First-principles data

DFT (PBEsol) gives Ti₆TaSiC₄ [P6̄m2] an average DOS within approximately ±0.4 eV of the Fermi level of 0.449 states/eV per atom.
r2SCAN meta-GGA gives Mn2Fe5Ni3 [P2/m] an average DOS within approximately ±0.4 eV of the Fermi level of 0.655 states/eV per atom, a spin polarization ratio near the Fermi energy of -53.24 % and a maximum local spin moment of 3.502 μ_B.
r2SCAN-L predicts that Ta₃GaN [Cmcm] has an average DOS within approximately ±0.4 eV of the Fermi level of 0.406 states/eV per atom.
vdW-DF3-opt1 predicts that tantalum hemicarbide [Pnma] has an average DOS within approximately ±0.4 eV of the Fermi level of 0.266 states/eV per atom.
AM05 gives O substituting for P (site 3 of 5) in TaNb7P8 [Cmm2] (12.5% O) an average DOS within approximately ±0.4 eV of the Fermi level of 0.355 states/eV per atom.
DFT-LDA predicts that a neutral vacant tellurium site (site 7 of 10) in HfVPd₃Te₁₀ [P1] (30-atom simulation cell) has an average DOS within approximately ±0.4 eV of the Fermi level of 0.496 states/eV per atom, a spin polarization ratio near the Fermi energy of 14.84 %, a total magnetic moment per cell of 2.403 μ_B and a maximum local spin moment of 1.432 μ_B.
DFT (PBEsol) predicts that Ta₃NbC₂N₂ [Pmm2] has an average DOS within approximately ±0.4 eV of the Fermi level of 0.497 states/eV per atom.
DFT-LDA predicts that Ta2CSeS [P2/m] has an average DOS within approximately ±0.4 eV of the Fermi level of 0.241 states/eV per atom.
DFT-LDA predicts that 1T-niobium diselenide has an average DOS within approximately ±0.4 eV of the Fermi level of 0.558 states/eV per atom.
DFT-LDA predicts that a neutral carbon interstitial in Ta₂Nb₃C₂N₃ [P3m1] (40-atom simulation cell) has an average DOS within approximately ±0.4 eV of the Fermi level of 0.304 states/eV per atom.
DFT-LDA predicts that Li substituting for Au (6-fold site) in YPdAu4 [R3m] (1 in 16) has an average DOS within approximately ±0.4 eV of the Fermi level of 0.397 states/eV per atom.
HSE06 hybrid DFT predicts that a neutral tellurium-on-arsenic antisite in Pd₇ZnAs₂Te₂ [I4/mmm] (24-atom simulation cell) has an average DOS within approximately ±0.4 eV of the Fermi level of 0.304 states/eV per atom.